- bare amorphous InGaZnO4, surface Zn atom (bonded to 3 O, and to F of the adsorbate; 1.7 Å below the adsorbate-free surface's top heavy atom) beside intact adsorbed SiF4, coverage 0.86 per nm²: HSE06 ΔSCF on r²SCAN+rVV10 geometries (remark: its lab check passed, but had no case like this; one small patch, and a learned potential made the glass; its calibration, in a metal, may not carry over) core-level Zn 2p3/2 binding energy (from the vacuum level of the adsorbate-free surface, calibrated to one measured line) 1028.19 eV
- clean (10-10) surface of wurtzite ZnO, surface Zn atom (bonded to 3 O; 0.3 Å below the surface's top heavy atom; one of 8 alike): HSE06 ΔSCF on r²SCAN+rVV10 geometries (remark: its calibration, in a metal, may not carry over) core-level Zn 2p3/2 binding energy (from the vacuum level, calibrated to one measured line) 1027.04 eV